## amorphous Ga-Zn mixed oxide with a molar Ga-to-Zn ratio of 1:1, Ga atom (bonded to 4 O; 3.68 Å from the defect) at an O vacancy (charge +2; the missing O was bonded to 2 Ga and 1 Zn; nearest metals Ga at 1.6 Å, Ga at 2.0 Å, Zn at 2.0 Å, Zn at 3.0 Å and Zn at 3.4 Å)
r2SCAN meta-GGA results
remark: not checked against measurements; a learned potential made the glass; includes a lasting rearrangement of the glass; without the cell's charged background, about 0.2 eV higher per unit of positive charge; with the core hole its sign may differ
initial-state Ga 1s core-level binding energy shift relative to the Ga average in the defect-free film: 0.39 eV
initial-state Ga 1s core-level binding energy shift relative to the same atom in the defect-free structure: -0.14 eV

## amorphous Ga-Zn oxide (Ga:Zn = 5:1), Ga atom (bonded to 4 O; 3.44 Å from the defect) at an O vacancy (charge +2; the missing O was bonded to 3 Ga; nearest metals Ga at 1.6 Å, Ga at 2.2 Å, Ga at 2.6 Å, Ga at 3.3 Å and Ga at 3.4 Å)
r2SCAN meta-GGA results
remark: not checked against measurements; a learned potential made the glass; includes a lasting rearrangement of the glass; without the cell's charged background, about 0.2 eV higher per unit of positive charge; with the core hole its sign may differ
initial-state Ga 1s core-level binding energy shift relative to the Ga average in the defect-free film: -0.27 eV
initial-state Ga 1s core-level binding energy shift relative to the same atom in the defect-free structure: 0.01 eV

## amorphous Ga-Zn mixed oxide with a molar Ga-to-Zn ratio of 2:1, Ga atom (bonded to 4 O; 3.79 Å from the defect) at an O vacancy (charge 0; the missing O was bonded to 3 Ga; nearest metals Ga at 1.5 Å, Ga at 1.9 Å, Ga at 2.2 Å, Ga at 3.1 Å and Zn at 3.4 Å)
r2SCAN meta-GGA results
remark: not checked against measurements; a learned potential made the glass; includes a lasting rearrangement of the glass; with the core hole its sign may differ
initial-state Ga 1s core-level binding energy shift relative to the Ga average in the defect-free film: 0.35 eV
initial-state Ga 1s core-level binding energy shift relative to the same atom in the defect-free structure: -0.26 eV

## amorphous Ga2O3, Ga atom (bonded to 4 O; 3.49 Å from the defect) at interstitial H (charge +1; as a hydroxyl; nearest metals Ga at 2.4 Å, Ga at 2.4 Å, Ga at 2.6 Å, Ga at 2.7 Å and Ga at 3.4 Å)
r2SCAN meta-GGA results
remark: not checked against measurements; a learned potential made the glass; without the cell's charged background, about 0.2 eV higher per unit of positive charge; with the core hole its sign may differ
initial-state Ga 1s core-level binding energy shift relative to the Ga average in the defect-free film: -0.03 eV
initial-state Ga 1s core-level binding energy shift relative to the same atom in the defect-free structure: 0.04 eV

## amorphous In-Ga mixed oxide with a molar In-to-Ga ratio of 1:5, Ga atom (bonded to 4 O; 2.14 Å from the defect) at an O vacancy with two H 3.9 and 4.1 Å away (charge 0; as two H on metals; the missing O was bonded to 3 Ga; the metals nearest to the vacant site are Ga at 2.1 Å, Ga at 2.1 Å, Ga at 2.8 Å, Ga at 2.9 Å and Ga at 2.9 Å)
r2SCAN meta-GGA results
remark: not checked against measurements; a learned potential made the glass; includes a lasting rearrangement of the glass; with the core hole its sign may differ
initial-state Ga 1s core-level binding energy shift relative to the Ga average in the defect-free film: 0.86 eV
initial-state Ga 1s core-level binding energy shift relative to the same atom in the defect-free structure: 0.31 eV

## amorphous In-Ga oxide (In:Ga = 1:1), Ga atom (bonded to 5 O; to 6 O without the defect; 2.24 Å from the defect) at an O vacancy with one H 3.2 Å away (charge -1; as H on metal; the missing O was bonded to 1 In and 2 Ga; the metals nearest to the vacant site are In at 1.7 Å, Ga at 1.7 Å, Ga at 2.2 Å, Ga at 2.6 Å and Ga at 3.5 Å)
r2SCAN meta-GGA results
remark: not checked against measurements; a learned potential made the glass; metals trap two of the electrons, and in HSE06 such forms are almost never as stable as charge +1; includes a lasting rearrangement of the glass; without the cell's charged background, about 0.2 eV higher per unit of positive charge; with the core hole its sign may differ
initial-state Ga 1s core-level binding energy shift relative to the Ga average in the defect-free film: 0.34 eV
initial-state Ga 1s core-level binding energy shift relative to the same atom in the defect-free structure: 0.43 eV

## amorphous In-Ga-Zn oxide (In:Ga:Zn = 2:3:1), Ga atom (bonded to 4 O; 3.17 Å from the defect) at an O vacancy (charge +2; the missing O was bonded to 2 Ga and 1 Zn; nearest metals Ga at 2.0 Å, Zn at 2.1 Å, Zn at 2.7 Å, Ga at 3.2 Å and Ga at 3.2 Å)
r2SCAN meta-GGA results
remark: not checked against measurements; a learned potential made the glass; includes a lasting rearrangement of the glass; without the cell's charged background, about 0.2 eV higher per unit of positive charge; with the core hole its sign may differ
initial-state Ga 1s core-level binding energy shift relative to the Ga average in the defect-free film: 0.53 eV
initial-state Ga 1s core-level binding energy shift relative to the same atom in the defect-free structure: 0.26 eV

## amorphous In-Ga-Zn-O (In:Ga:Zn = 3:1:1), Ga atom (bonded to 4 O; 3.86 Å from the defect) at an O vacancy (charge +2; the missing O was bonded to 2 In and 1 Ga; nearest metals Ga at 2.1 Å, In at 2.2 Å, In at 2.3 Å, In at 3.2 Å and Zn at 3.3 Å)
r2SCAN meta-GGA results
remark: not checked against measurements; a learned potential made the glass; includes a lasting rearrangement of the glass; without the cell's charged background, about 0.2 eV higher per unit of positive charge; with the core hole its sign may differ
initial-state Ga 1s core-level binding energy shift relative to the Ga average in the defect-free film: 0.09 eV
initial-state Ga 1s core-level binding energy shift relative to the same atom in the defect-free structure: 0.12 eV

## amorphous In-Ga-Zn-O (In:Ga:Zn = 1:4:1), Ga atom (bonded to 5 O; 2.45 Å from the defect) at interstitial H (charge -1; as a hydroxyl; nearest metals Ga at 2.4 Å, Ga at 2.5 Å, In at 2.5 Å, Ga at 3.3 Å and Ga at 3.5 Å)
r2SCAN meta-GGA results
remark: not checked against measurements; a learned potential made the glass; the structure isn't a minimum in HSE06; metals trap two of the electrons, and in HSE06 such forms are almost never as stable as charge +1; includes a lasting rearrangement of the glass; without the cell's charged background, about 0.2 eV higher per unit of positive charge; with the core hole its sign may differ
initial-state Ga 1s core-level binding energy shift relative to the Ga average in the defect-free film: 0.05 eV
initial-state Ga 1s core-level binding energy shift relative to the same atom in the defect-free structure: 0.27 eV

## amorphous In-Ga mixed oxide with a molar In-to-Ga ratio of 1:2, Ga atom (bonded to 6 O; 3.63 Å from the defect) at an O vacancy holding one H (charge -1; as H on metal; the missing O was bonded to 1 In and 2 Ga; nearest metals Ga at 1.8 Å, In at 2.1 Å, Ga at 2.4 Å, In at 3.0 Å and Ga at 3.6 Å)
r2SCAN meta-GGA results
remark: not checked against measurements; a learned potential made the glass; it may ionize in a larger cell; metals trap two of the electrons, and in HSE06 such forms are almost never as stable as charge +1; without the cell's charged background, about 0.2 eV higher per unit of positive charge; with the core hole its sign may differ
initial-state Ga 1s core-level binding energy shift relative to the Ga average in the defect-free film: 0.03 eV
initial-state Ga 1s core-level binding energy shift relative to the same atom in the defect-free structure: -0.03 eV

## amorphous Ga-Zn mixed oxide with a molar Ga-to-Zn ratio of 1:2, Ga atom (bonded to 5 O; to 4 O without the defect; 3.44 Å from the defect) at interstitial H (charge -1; as a hydroxyl; nearest metals Zn at 2.4 Å, Zn at 2.5 Å, Zn at 2.6 Å, Zn at 2.6 Å and Ga at 3.2 Å)
r2SCAN meta-GGA results
remark: not checked against measurements; a learned potential made the glass; metals trap two of the electrons, and in HSE06 such forms are almost never as stable as charge +1; includes a lasting rearrangement of the glass; without the cell's charged background, about 0.2 eV higher per unit of positive charge; with the core hole its sign may differ
initial-state Ga 1s core-level binding energy shift relative to the Ga average in the defect-free film: -0.40 eV
initial-state Ga 1s core-level binding energy shift relative to the same atom in the defect-free structure: -0.21 eV

## amorphous In-Ga-Zn-O (In:Ga:Zn = 3:2:1), Ga atom (bonded to 4 O; 3.49 Å from the defect) at an O vacancy (charge +2; the missing O was bonded to 1 In, 1 Ga and 1 Zn; nearest metals Ga at 2.2 Å, In at 2.5 Å, Zn at 2.6 Å, In at 3.1 Å and Ga at 3.5 Å)
r2SCAN meta-GGA results
remark: not checked against measurements; a learned potential made the glass; without the cell's charged background, about 0.2 eV higher per unit of positive charge; with the core hole its sign may differ
initial-state Ga 1s core-level binding energy shift relative to the Ga average in the defect-free film: 0.53 eV
initial-state Ga 1s core-level binding energy shift relative to the same atom in the defect-free structure: 0.28 eV